Simulation summary

Q: What does rev-vdW-DF2 give for an ordered monolayer of the thiol C12H26S (R-SH → RS* + H*, R = dodecyl, H* on a surface anion) on bare monoclinic HfO2(-111) (2.29 molecules per nm², 1 per cell) (remark: this kind of calculation missed its lab check; such tilts were far too large)?
A: The tilt angle of the tails relative to the surface normal is 67 deg.

Task: estimate the r²SCAN+rVV10 result for antipolar o-Hf0.5Zr0.5O2 (Pbca) with 6.25% Ga cation substitution compensated by 1.56% vacancies on the O sublattice (epitaxially strained to the (111) plane of the polar phase at +3% biaxial strain, in its own lowest-energy orientation, single Hf15Zr15Ga2O63 SQS) (remark: not checked against measurements).
Answer: calculated band-gap energy (counting any defect levels) 4.3 eV

Task: estimate the LAK on r²SCAN geometries result for a Zn atom (bonded to 4 O; 3.88 Å from the defect) at interstitial H (charge +1; as a hydroxyl; nearest metals Ga at 2.4 Å, Ga at 2.5 Å, Zn at 2.8 Å, Zn at 2.9 Å and Zn at 3.3 Å) in amorphous Ga-Zn mixed oxide with a molar Ga-to-Zn ratio of 2:1 (remark: such values missed their lab check; a learned potential made the glass; includes a lasting rearrangement of the glass; the sign means little, as η is near 1).
Answer: C_Q(⁶⁷Zn) -28.4 MHz

Q: What does B3LYP-D4/C-PCM give for the third intermediate in the aqueous cleavage of the Si-O bond of SiF3-OAs(OH)2 (a cluster model of arsenic-doped oxide) by OH⁻ (3 further explicit waters, etchant at 1 mol/L, associative path; at this point: adduct)?
A: The interatomic distance r(Si-O) for the bond to the departing group is 2.029 Å.

Task: estimate the PBE0-D3(BJ)//ωB97X-D3(BJ) result for gaseous Mn(allyl)2⁻ (quintet, anion of: bis(allyl)manganese) (remark: the triplet is spin-contaminated, so the true gap may differ much; a ground state's spin is unsure).
Answer: electronic energy of the triplet state with respect to the quintet state 0.14 eV

Task: estimate the optB88-vdW//r²SCAN+rVV10 result for the reaction Ru(tmm)(CO)3 → Ru(tmm)(CO)2* + CO (Ru(tmm)(CO)3 = tricarbonyl(trimethylenemethane)ruthenium) at a full inhibitor layer of acetic acid (bound by AcOH + OH* → C2H3O2* + H2O; 4.1 per nm²), less one molecule per cell, on a-MoO3 surface (4.1 OH nm⁻²) representing the native oxide of molybdenum (surface cell area 1.46 nm²) (remark: not checked against measurements; a structure isn't fully relaxed; one patch of a glass that a learned potential made; the reference layer relaxed to a lower form; the separated products may be too high).
Answer: reaction energy between isolated reactants and isolated products 0.54 eV

Task: estimate the RPBE on rescaled PBEsol geometries result for the step along [0-11] (that of faces tilted towards (100)) on the (211) surface of Mo [Im-3m] (unreconstructed, one layer high, from the vicinal (12 5 5) surface with terraces 15.3 Å wide) (remark: such dipoles came out smaller than the few measured ones).
Answer: step-induced dipole moment μ per edge repeat (μ > 0 lowers the work function) 0.152 D

Q: What does DFT (r2SCAN) give for a Fe atom occupying a Ba lattice site in tetragonal perovskite BaTiO3 (remark: the perfect host is probably unstable at 0 K)?
A: The nearest-neighbour Fe–O distance, charge state +2 is 1.82 Å, the Fe off-site displacement, q = +2 is 1.34 Å, the nearest-neighbour Fe–O distance, charge state +1 is 1.85 Å, the Fe off-site displacement, q = +1 is 1.44 Å, the nearest-neighbour Fe–O distance, charge state 0 is 2.02 Å and the Fe off-site displacement, q = 0 is 1.16 Å.